Calculated properties

Formula & Space group & Theory & Result \\
\hline
monoclinic Cr$_4$MnGa & C2/m & r2SCAN & states at the Fermi level per eV per atom of its element (Cr 3d) 0.68; states at the Fermi level per eV per atom of its element (Mn 3d) 0.72; states at the Fermi level per eV per atom of its element (Ga 4s) 0.11; states at the Fermi level per eV per atom of its element (Ga 4p) 0.35 \\
γ-TiAl & - & r2SCAN & states at the Fermi level per eV per atom of its element (Ti 3d) 1.22; states at the Fermi level per eV per atom of its element (Al 3p) 0.19 \\
monoclinic Rh$_3$Pt$_2$B$_2$ & C2/m & r2SCAN & states at the Fermi level per eV per atom of its element (Rh 4d) 1.33; states at the Fermi level per eV per atom of its element (Pt 5d) 0.75; states at the Fermi level per eV per atom of its element (B 2p) 0.097 \\
orthorhombic Ca$_2$RhCu & Amm2 & r2SCAN & states at the Fermi level per eV per atom of its element (Ca 3d) 0.24; states at the Fermi level per eV per atom of its element (Rh 4d) 0.37; states at the Fermi level per eV per atom of its element (Cu 3d) 0.089 \\